Computed values

formula, symmetry, case, theory, remark, result
barium metatantalate, P-31m, at 600 K, DFT-r2SCAN, -, lattice thermal conductivity (a) 2.1 W/(m K); lattice thermal conductivity (b) 2.1 W/(m K); lattice thermal conductivity (c) 1.0 W/(m K)
GeRuSe, Pmn2_1, hole transport, r2SCAN + SOC, "The undoped crystal's own electrons and holes change the coefficient by 10 μV/K or more up to 10¹⁸ per cm³ at 600 K and up to 10²⁰ at 900 K, and the second set's often at heavier doping and lower temperature too. Those values, of which some even have their sign reversed, hang on the gap, and on giving electrons and holes the same relaxation time. r2SCAN usually makes a gap too narrow. HSE06 gives these bands a gap of 1.10 eV", highest power factor over relaxation time (300 K) 26 ×10¹⁰ W/(m K² s); highest power factor over relaxation time (600 K) 66 ×10¹⁰ W/(m K² s); highest power factor over relaxation time (900 K) 85 ×10¹⁰ W/(m K² s)